Simulation summary

## orthorhombic I titanium dioxide
r2SCANh results
calculated minimum direct energy gap: 3.37 eV
ρ: 4.65 g cm⁻³
ΔE vs. competing phases: 63 meV per atom
observed: band gap = 3.0 eV (brookite), density = 4.17 g/cm³ (brookite, theoretical density)

## triclinic (NO)(PF6) (nitrosonium hexafluorophosphate) in No. 1, (011) facet
r2SCAN+rVV10 results
E_surf: 0.2 J/m^2

## orthorhombic LuCuO3 in No. 62
r2SCAN+U results
remark: without LO-TO splitting
highest Γ-point phonon frequency: 575 cm^-1

## monoclinic ZrSn2Se4 in No. 12
strained cells' levels (r2SCAN, without spin-orbit coupling) results
conduction-band deformation potential: 0.7 eV

## Ga3Ge2As3H4Cl4 in P3m1
r2SCAN+rVV10 results
heat of formation: -0.5 eV/atom

## rhombohedral InGeAsS in No. 160
r2SCAN+rVV10 results
heat of formation: -0.4 eV/atom

## tetragonal NaLa6Pb in No. 123
PBEsol results
calculated band gap E_g: 0.0 eV

## ZnPdO3 in R-3
r2SCAN+rVV10 results
magnetic moment: 0.0 μB/atom

## CuBS in R3m, temperature: 300
Boltzmann equation in r2SCAN+D4 results
direction-averaged lattice thermal conductivity κ_L at 300 K from dispersion-corrected r2SCAN: 36.0 W m-1 K-1
lattice contribution to the thermal conductivity along the least conducting axis at 300 K, calculated by solving the BTE with the r²SCAN functional: 27.28 W m-1 K-1
anisotropy factor κ_lat(max)/κ_lat(min) at T = 300 K from the BTE with the r2SCAN meta-GGA: 1.50
average phonon broadening relative to mode frequency at 300 K from the BTE with the r2SCAN functional: 5.61 %
fraction of the phonon thermal conductivity carried by interband tunneling at 300 K (r2SCAN BTE): 0.32 %

## rhombohedral MgHfS3 in No. 148
HSE06 results
calculated minimum direct energy gap: 3.10 eV

## half-Heusler ZrCoBi
Meep, on r2SCAN with the gap of HSE06 results
WGP ER (λ = 365 nm): 45.3 dB
wire-grid transmittance T at λ = 365 nm: 61 %

## cubic FeCo3Si8 in No. 221, spin-orbit: if heavy
r2SCAN results
α²F-weighted log-average phonon energy from r2SCAN, including any correction for SOC: 23.1 meV
intrinsic London penetration depth from r²SCAN, with any correction for spin-orbit coupling: 44 nm
ξ_clean (r²SCAN, incl. spin-orbit coupling correction, if any): 87 nm
r2SCAN pairing gap variation over the Fermi surface, with spin-orbit correction if any: 44 %
λ⟨ω²⟩ (r2SCAN, with any SOC correction): 575 meV²

## hexagonal CaMgSn3O8 in No. 186
HSE06 results
calculated minimum direct energy gap: 3.84 eV
ρ: 5.29 g cm⁻³
ΔE vs. competing phases: 73 meV per atom

## tetragonal Tl4SnTe2Se in No. 140
r2SCAN+rVV10 results
shear modulus G: 15 GPa
elastic modulus: 39 GPa

## tetragonal Cs2AlTe2I in No. 119
r2SCAN results
magnetic moment: 0.0 μB/atom

## tetragonal PtZn4 in No. 87
r2SCAN, from the Fermi surface results
average unscreened plasma frequency: 6.56 eV